diamond cubic elemental silicon, tellurium on a lattice site, electrically neutral by HSE06 (partly with r2SCAN force constants) + T-matrix and Boltzmann transport (remark: the same calculation in r2SCAN missed its lab check; rough, as its electronic state depends on the k-points; the force constants are rough) => defect concentration giving Δκ_L/κ_L,0 = −10% at 300 K 1.8e+18 per cm³, defect concentration giving Δκ_L/κ_L,0 = −50% at 300 K 3.9e+19 per cm³
4H-carborundum, ruthenium substitutional on silicon, 4H polytype, Si(h) site, q = +1, 1 unpaired electron, no phonon-carrier scattering, directionally averaged by r2SCAN + T-matrix and Boltzmann transport (remark: this method missed its lab check on dopants that give free carriers; the defect's scattering is probably a little low; leaves out scattering by the defect's spin or reorientation; rough, as its electronic state depends on the k-points; sensitive to a small gap between the defect's levels) => defect concentration giving Δκ_L/κ_L,0 = −10% at 300 K 1.5e+18 per cm³, defect concentration giving Δκ_L/κ_L,0 = −50% at 300 K 4.6e+19 per cm³
diamond-cubic germanium, niobium on a lattice site, neutral defect with 1 unpaired electron, Nb moves off the site, effectively an interstitial with an adjacent vacancy by r2SCAN + T-matrix and Boltzmann transport (remark: this method missed its lab check; leaves out scattering by the defect's spin or reorientation; rough, as its electronic state depends on the k-points) => defect concentration giving Δκ_L/κ_L,0 = −10% at 300 K 4.9e+18 per cm³, defect concentration giving Δκ_L/κ_L,0 = −50% at 300 K 7.4e+19 per cm³
alpha-gallium mononitride, nickel substitutional on gallium, q = -1, S = 2/2, without phonon–carrier scattering, orientational average by r2SCAN + T-matrix and Boltzmann transport (remark: this method missed its lab check on dopants that give free carriers; the defect's scattering is probably a little low; leaves out scattering by the defect's spin or reorientation) => defect concentration giving Δκ_L/κ_L,0 = −10% at 300 K 9.6e+18 per cm³, defect concentration giving Δκ_L/κ_L,0 = −50% at 300 K 1.3e+20 per cm³